DFT results

Q: What does HSE06 with spin–orbit coupling give for holes in the valence band of CuOSbSe2Sr (P2_1/m, #11)?
A: The Seebeck coefficient at 900 K (doping 1e+18 per cm³) is 767 μV/K, the Seebeck coefficient at 900 K (doping 1e+19 per cm³) is 568 μV/K, the Seebeck coefficient at 900 K (doping 1e+20 per cm³) is 370 μV/K and the Seebeck coefficient at 900 K (doping 1e+21 per cm³) is 175 μV/K.

Task: estimate the HSE06 with spin–orbit coupling result for holes in the valence band of magnesium sulphide (MgS) (R3m, #160).
Answer: Seebeck coefficient at 900 K (doping 1e+18 per cm³) 796 μV/K, Seebeck coefficient at 900 K (doping 1e+19 per cm³) 598 μV/K, Seebeck coefficient at 900 K (doping 1e+20 per cm³) 403 μV/K and Seebeck coefficient at 900 K (doping 1e+21 per cm³) 227 μV/K

Q: What does HSE06 with spin–orbit coupling give for n-type conduction in Ga4S7Sn (Pc, #7)?
A: The Seebeck coefficient at 900 K (doping 1e+18 per cm³) is -614 μV/K, the Seebeck coefficient at 900 K (doping 1e+19 per cm³) is -418 μV/K, the Seebeck coefficient at 900 K (doping 1e+20 per cm³) is -234 μV/K and the Seebeck coefficient at 900 K (doping 1e+21 per cm³) is -95 μV/K.

Q: What does hybrid DFT (HSE06) give for holes in the valence band of orthorhombic scandium tungstate (remark: The holes are so heavy that they may hop rather than move in bands, which the calculation assumes)?
A: The Seebeck coefficient at 900 K (doping 1e+18 per cm³) is 840 μV/K, the Seebeck coefficient at 900 K (doping 1e+19 per cm³) is 642 μV/K, the Seebeck coefficient at 900 K (doping 1e+20 per cm³) is 444 μV/K and the Seebeck coefficient at 900 K (doping 1e+21 per cm³) is 248 μV/K.